{"compound": "minrecordite CaZnC2O6", "method": "PBEsol", "mean electron effective mass [electron masses]": 1.02}
{"compound": "SnGe3Si2N8", "space_group": "Pm", "system": "+2.4% uniaxial strain along [100]", "method": "PBEsol", "mean electron effective mass [electron masses]": 0.31}
{"compound": "La2ScAlO6", "space_group": "R-3", "method": "PBEsol", "remark": "doubtful", "mean electron effective mass [electron masses]": 2.60}
{"compound": "ordered PbHf0.5Ti0.5O3", "space_group": "R3m", "method": "PBE", "mean electron effective mass [electron masses]": 1.35}
{"compound": "ordered Zr0.25Ti0.75O2", "space_group": "Cm", "system": "+2% (010) biaxial strain", "method": "PBEsol", "mean electron effective mass [electron masses]": 0.76}
{"compound": "O6 Pb3 Se1", "space_group": "Cmcm", "method": "r²SCAN+rVV10", "mean electron effective mass [electron masses]": 0.57}
{"compound": "Ba3CdP2O", "space_group": "P4/mmm", "method": "PBE", "remark": "doubtful", "mean electron effective mass [electron masses]": 0.46}
{"compound": "marcasite-type RuAs2", "space_group": "Pnnm", "system": "[010] axis strained uniaxially by +1.5%", "method": "PBEsol", "mean electron effective mass [electron masses]": 0.75}
{"compound": "TiO2(B)", "space_group": "C2/m", "system": "[010] axis strained uniaxially by -3%", "measured": "unstrained TiO2 (anatase, I41/amd): electron mass = 1 m_e (smallest effective mass, slightly oxygen-deficient)", "method": "r²SCAN", "mean electron effective mass [electron masses]": 2.01}
{"compound": "C2 Si1 Ti1", "space_group": "P3m1", "system": "[11-20] axis strained uniaxially by -0.8%", "method": "PBEsol", "remark": "doubtful", "mean electron effective mass [electron masses]": 1.03}
{"compound": "Hf1 Mo1 O5", "space_group": "Pm", "system": "[100] axis strained by +3%, remaining dimensions unchanged", "method": "PBE", "remark": "doubtful", "mean electron effective mass [electron masses]": 0.73}
{"compound": "Hg2 Te3 Zn1", "space_group": "C2", "system": "-1% (001) biaxial strain", "method": "RPBE+D3", "mean electron effective mass [electron masses]": 0.23}
{"compound": "ordered W0.5Mo0.5SeTe", "space_group": "Cm", "system": "[010] axis strained uniaxially by -2.4%", "method": "LDA", "mean electron effective mass [electron masses]": 0.49}
{"compound": "ordered Hf0.75Zr0.25O2", "space_group": "I-42m", "system": "[001] axis strained uniaxially by -1%", "method": "PBEsol", "mean electron effective mass [electron masses]": 0.79}
{"compound": "rock-salt BaSe", "system": "pressure: 1.5 GPa", "method": "vdW-DF2", "mean electron effective mass [electron masses]": 0.38}
{"compound": "Al2Ga2P3As", "space_group": "Pm", "system": "-1.6% uniaxial strain along [100]", "method": "r²SCAN+D4", "mean electron effective mass [electron masses]": 0.30}
{"compound": "ordered Hf0.5Zr0.5SiO4", "space_group": "I-4m2", "method": "PBEsol", "remark": "doubtful", "mean electron effective mass [electron masses]": 1.91}
{"compound": "Ge2In2O5", "space_group": "P-3m1", "method": "rev-vdW-DF2", "mean electron effective mass [electron masses]": 0.18}
{"compound": "O4 Sc1 Ta1", "space_group": "P21", "method": "r²SCAN", "mean electron effective mass [electron masses]": 2.14}
{"compound": "ordered Sn0.5Ge0.5S2", "space_group": "I-4", "method": "PBE", "mean electron effective mass [electron masses]": 0.37}
{"compound": "K2PdCl4", "space_group": "P4/mmm", "method": "PBEsol", "mean electron effective mass [electron masses]": 0.99}
{"compound": "Ba2 F12 Ta1 Y1", "space_group": "C222", "system": "[010] axis strained uniaxially by -1%", "method": "PBEsol", "remark": "doubtful: the differences between the cells may be largely numerical noise or rounding", "mean electron effective mass [electron masses]": 6.36}
{"compound": "Ga1 In1 O3", "space_group": "R-3", "system": "+1.6% (0001) biaxial strain", "method": "GLLB-SC", "mean electron effective mass [electron masses]": 0.24}
{"compound": "S3 W1", "space_group": "P21/c", "method": "PBEsol", "mean electron effective mass [electron masses]": 0.39}
{"compound": "Mg2PbZrO6", "space_group": "Fm-3m", "method": "PBE", "mean electron effective mass [electron masses]": 0.23}
{"compound": "Ga1 N2 Y1", "space_group": "R-3m", "method": "PBE", "mean electron effective mass [electron masses]": 0.42}
{"compound": "ordered YSc0.5Ga0.5N2", "space_group": "R3m", "method": "PBEsol", "mean electron effective mass [electron masses]": 0.29}
{"compound": "Rb5Cl4I", "space_group": "P4/mmm", "method": "PBE", "mean electron effective mass [electron masses]": 0.43}
{"compound": "Ag1 Au1 Bi2 K4", "space_group": "C2/m", "system": "+1% (100) biaxial strain", "method": "r²SCAN", "remark": "doubtful", "mean electron effective mass [electron masses]": 0.28}
{"compound": "Nb2 O9 Sr4", "space_group": "P-3m1", "method": "PBE", "mean electron effective mass [electron masses]": 0.83}
{"compound": "W3S4Se2", "system": "sheet, -1.2% biaxial strain in its plane", "method": "r²SCAN", "remark": "doubtful", "mean electron effective mass [electron masses]": 0.34}
{"compound": "Cd1 S1", "space_group": "P63mc", "system": "keeping the CdSe lattice", "measured": "unstrained Cd1 S1 (P63mc): electron mass = 0.21 m_e (average weighted mass)", "method": "LDA", "mean electron effective mass [electron masses]": 0.08}